SnGe3TeSe3 [No. 6], neutral Ge_{Te}, 32-atom cell | rVV10 | average outward breathing displacement of the defect's nearest neighbours: -0.083 Å | max. displacement of host atoms: 0.308 Å